Compound & Case & Theory & Remark & Principal ¹⁰³Rh hyperfine value (smallest in size) [MHz] & Principal ¹⁰³Rh hyperfine value (middle in size) [MHz] & Principal ¹⁰³Rh hyperfine value (largest in size) [MHz] & Core-polarization part of the isotropic ¹⁰³Rh hyperfine coupling [MHz] \\
\hline
wurtzite GaN & Rh_{Ga} center, charge +1, spin 1/2, about C1 symmetry, nucleus: Rh with 4 N at 1.95 to 2.00 Å, part of the defect and with the most spin & HSE06 & transition-metal guests' couplings missed their lab check; the orbital term is left out, and may be large & 3.95 & 33.9 & 82.5 & 11.4 \\